r²SCAN gives Y5C (P-6m2) a largest atomic moment of 0.43 μB, a magnetisation of 0.03 T, a size of the spin polarisation at Fermi level of 9 % and a lead of parallel spins over the best other order of 45 meV per magnetic atom.
the RPA on formation and cohesion (on r2SCAN's orbitals) predicts that Cs$_2$MgTe$_2$ (P$\bar{4}$m2, No. 115) has a formation energy by the RPA of -1.17 eV per atom.
r²SCAN predicts that Cr$_5$B$_4$ (Immm, No. 71) has a net magnetic moment of 0.0 μB per atom.
r2SCAN+rVV10 predicts that Fe$_4$S$_3$ (P6$_3$, No. 173) has a volume of 17 Å³ per atom.
r2SCAN+U gives CaMnO(SeO$_3$) (P1, No. 1) a volume of 14 Å³ per atom.
r²SCAN gives h-YMnO$_3$ (P6$_3$cm, No. 185) a density of 5.16 g/cm³, an energy above competing phases of -28 meV/atom and a cohesive energy of 6.21 eV/atom. As measured, it has a density of 5.14 g/cm³ (hexagonal, single crystal).
r²SCAN predicts that HfFeCu2 (P-4m2) has a formation energy of -0.2 eV per atom.
r²SCAN gives LaAlO3 (P-1) a shear modulus of 44 GPa and a Young's modulus of 116 GPa.